DFT results

Ga₃B₃N₅As (Cm), uniaxial strain ε = +0.8% along [100] by DFT (PBE) (remark: doubtful) -> hole mass (harmonic mean over directions) 0.390 m_e
bismuth scandate (BiScO₃) (P4mm), pressure: 16 GPa by GLLB-SC -> calculated band gap 3.04 eV
InAlPAs (Pmm2), +1.5% (001) biaxial strain by DFT (PBEsol) -> calculated band gap 1.00 eV
palladium sulfide (PdS) (P6₃/mmc) by DFT (r2SCAN) -> lowest optical phonon at the zone centre (negative if imaginary) 86.27 cm⁻¹
zirconia (ZrO₂) (Pbcn), in the TiO₂ lattice by DFT (PBE) (remark: doubtful) -> hole mass (harmonic mean over directions) 1.099 m_e
CdMg₃Se₂Te₂ (Pm) by PET-OMAD-S (machine-learned potential) (remark: without LO-TO splitting) -> top optical phonon 293 cm-1
sodium oxide (Na₂O) (Fm3̄m), +0.8% (110) biaxial strain by DFT (PBE) -> energy relative to the unstrained cell 0.576 meV/atom, mean in-plane stress, positive in tension 0.767 GPa
NaLiMg₂Pd₂H₆ (P3̄m1) by revPBE -> volume 12.3 Å³/atom